Calculations on ZrRuAl2 in F-43m with MN12-SX yield a calculated band-gap energy of 0.7 eV.

Calculations on rhombohedral GaAlSb$_2$ in R3m with HSE12s yield a calculated band-gap energy of 1.3 eV.

Experiment gives unstrained SiC (6H, P63mc) a band gap of 2.9 eV (298 K). Calculations on orthorhombic SiC in Imm2 (under biaxial strain of +2.25% in the (010) plane) with r2SCAN yield a calculated band-gap energy of 0.9 eV.

Calculations on PdS2Cl6 in P-1 (at 4 GPa) with EV93 yield a calculated band-gap energy of 1.3 eV.

Calculations on trigonal Cd$_5$HgS$_5$Se in P3m1 with GW (G0W0@r²SCAN) yield a calculated band-gap energy of 1.0 eV.

With DD-RSH-CAM, we obtain for LiSb3O4Br2 in Amm2 a calculated band-gap energy of 2.9 eV.

Calculations on tetragonal B$_2$NP in I-42d (ε = +2% along [100], all other strain components zero) with M06-SX yield a calculated band-gap energy of 3.2 eV.

Calculations on orthorhombic P$_2$Se$_5$ in Fdd2 with HISS yield a calculated band-gap energy of 2.5 eV.

Calculations on tetragonal Ni$_2$Co$_3$ in I4/mmm with HSE12 yield a calculated band-gap energy of 0.0 eV.

Calculations on Sr3CaSe8 in P2 with SG4 yield a calculated band-gap energy of 0.3 eV.

In the lab, unstrained HgSe (F-43m) shows a band gap of 0.0 eV (zero-gap material). With HSE06, we obtain for zinc-blende HgSe in F-43m (+1% biaxial strain in the (110) plane) a calculated band-gap energy of 0.0 eV.

Calculations on monoclinic SiBr$_2$Cl in C2/m (at a pressure of 1 GPa) with evGW@r²SCAN yield a calculated band-gap energy of 7.4 eV.

Calculations on trigonal HfZr$_2$GeC$_4$ in P3m1 with Hartree-Fock yield a calculated band-gap energy of 7.1 eV.

Calculations on AgHg2GaSe2S2 in Cm with HSE06 yield a calculated band-gap energy of 0.7 eV.

Calculations on orthorhombic K$_2$Li$_2$TiTe$_4$ in C222 with DD-RSH-CAM yield a calculated band-gap energy of 2.4 eV.

With vdW-DF-cx, we obtain for rhombohedral LaFeO$_3$ a calculated band-gap energy of 0.0 eV.

Calculations on tetragonal Ti$_3$NbPdPt in I4/mmm with WC+SOC yield a calculated band-gap energy of 0.0 eV.

With HSE06, we obtain for Sc2HfC2 in Immm a calculated band-gap energy of 0.0 eV.

With DD-PBE0, we obtain for monoclinic FrAlS$_2$ in C2/c a calculated band-gap energy of 5.3 eV.

Calculations on orthorhombic ZrW$_3$B$_4$ in Pmm2 with HISS yield a calculated band-gap energy of 0.0 eV.

With HSE06, we obtain for orthorhombic TaNi$_3$ in Pmmn a calculated band-gap energy of 0.0 eV.

Calculations on rhombohedral Sr$_2$LaNbO$_6$ in R-3 with r2SCAN yield a calculated band-gap energy of 3.8 eV.

With HSE06, we obtain for cubic LaNiSb in F-43m a calculated band-gap energy of 0.7 eV.

Experiment gives unstrained SiO2 (phase not stated) a band gap of 9.0 eV (indirect). Calculations on α-cristobalite SiO$_2$ (under biaxial strain of +1% in the (001) plane) with GW (G0W0@HSE06) yield a calculated band-gap energy of 9.1 eV.